First-principles data

compound, case, functional, remark, "shortest distance across the vacancy, Si-Si (charge state 0) [Å]", "largest Hirshfeld spin of one atom, on Si (charge state 0) [μB]"
near-interface Si vacancy in SiO2/Si(111), "d = 0.9 Å into Si from interface 1, site coordinated by 1 O and 3 Si atoms", HSE06, one site in one model; its rebonding leaves an atom further out short of a bond; a broken-symmetry spin state, 2.53, -0.46